We ran DFT-LDA on intermetallic Nb2Pt3 (space group No. 139) and found that its calculated bandgap is 0.00 eV.

We ran r2SCAN meta-GGA on the strontium calcium oxide SrCaO2 (space group No. 166) and found that its compression modulus is 104 GPa.